| compound | system | method | quadrupole coupling eQVzz/h of ¹¹⁵In [MHz] | net spin on the atom (in its Voronoi cell) [electrons] |
|---|---|---|---|---|
| cubic diindium trioxide | substitutional nitrogen on the oxygen site (N_O), charge +2, spin 1/2, about C1 symmetry, nucleus: In with 5 O at 2.09 to 2.21 Å and 1 N at 2.32 Å, 2.32 Å from the atom with the most spin | DD-PBE0 on HSE06 geometries | 266 | 0.011 |